Calculated properties

double perovskite barium indium niobate, temperature: 300 | Boltzmann equation in r2SCAN | isotropic average of the lattice thermal conductivity at room temperature at the r2SCAN level 5.57 W/(m K) | κ_lat along the lowest-conductivity axis (T = 300 K, BTE, r²SCAN) 5.57 W/(m K) | ratio of κL in the most conductive direction to that in the least conductive at room temperature (Boltzmann transport, r²SCAN) 1.00 | fractional contribution of intermode tunnelling to κph at room temperature from the phonon Boltzmann equation in r2SCAN 7 %
K2NiF4-type Rb2MgF4 (I4/mmm) | Boltzmann equation in r2SCAN | isotropic average of the lattice thermal conductivity at room temperature at the r2SCAN level 3.44 W/(m K)
NbBO4 (I41/amd), temperature: 300 | Boltzmann equation in r2SCAN | isotropic average of the lattice thermal conductivity at room temperature at the r2SCAN level 38.3 W/(m K)
defect pyrochlore sodium antimonate | Boltzmann equation in r2SCAN | isotropic average of the lattice thermal conductivity at room temperature at the r2SCAN level 3.77 W/(m K)
zinc-blende ZnS (F-43m), temperature: 300 | Boltzmann equation in r2SCAN | isotropic average of the lattice thermal conductivity at room temperature at the r2SCAN level 35.9 W/(m K) | κ_lat along the lowest-conductivity axis (T = 300 K, BTE, r²SCAN) 35.90 W/(m K) | ratio of κL in the most conductive direction to that in the least conductive at room temperature (Boltzmann transport, r²SCAN) 1.00 | r2SCAN BTE mode-averaged phonon linewidth normalized by frequency at room temperature 1.8 % | fractional contribution of intermode tunnelling to κph at room temperature from the phonon Boltzmann equation in r2SCAN 1 % [measured: thermal conductivity = 27 W/(m K) (cubic, single crystal, undoped)]
Mg3TiN3F (R3m), temperature: 300 | Boltzmann equation in r2SCAN | isotropic average of the lattice thermal conductivity at room temperature at the r2SCAN level 9.77 W/(m K)
PbPdF4 (I4/mcm), temperature: 300 | Boltzmann equation in r2SCAN | isotropic average of the lattice thermal conductivity at room temperature at the r2SCAN level 1.9 W/(m K)
RbYO2 (R-3m, #166), temperature: 300 | Boltzmann equation in r2SCAN | isotropic average of the lattice thermal conductivity at room temperature at the r2SCAN level 7.7 W/(m K) | κ_lat along the lowest-conductivity axis (T = 300 K, BTE, r²SCAN) 4.80 W/(m K) | ratio of κL in the most conductive direction to that in the least conductive at room temperature (Boltzmann transport, r²SCAN) 1.92 | r2SCAN BTE mode-averaged phonon linewidth normalized by frequency at room temperature 1.7 % | fractional contribution of intermode tunnelling to κph at room temperature from the phonon Boltzmann equation in r2SCAN 2 %
zirconium dioxide (Pbcn, #60), temperature: 300 | Boltzmann equation in r2SCAN | isotropic average of the lattice thermal conductivity at room temperature at the r2SCAN level 7.39 W/(m K) [measured: ZrO2 (phase not stated): thermal conductivity = 2 W/(m K) (ceramic, stabilised)]
CuGaGe2P4 (P-42m, #111), temperature: 300 | Boltzmann equation in r2SCAN | isotropic average of the lattice thermal conductivity at room temperature at the r2SCAN level 56.7 W/(m K)
ZnIn2SnN4 (I-42m, #121), temperature: 300 | Boltzmann equation in r2SCAN | isotropic average of the lattice thermal conductivity at room temperature at the r2SCAN level 49.3 W/(m K) | κ_lat along the lowest-conductivity axis (T = 300 K, BTE, r²SCAN) 48.82 W/(m K) | ratio of κL in the most conductive direction to that in the least conductive at room temperature (Boltzmann transport, r²SCAN) 1.03 | r2SCAN BTE mode-averaged phonon linewidth normalized by frequency at room temperature 0.4 % | fractional contribution of intermode tunnelling to κph at room temperature from the phonon Boltzmann equation in r2SCAN 0.0 %
potassium perrhenate (I4_1/a, #88), temperature: 300 | Boltzmann equation in r2SCAN | isotropic average of the lattice thermal conductivity at room temperature at the r2SCAN level 0.95 W/(m K)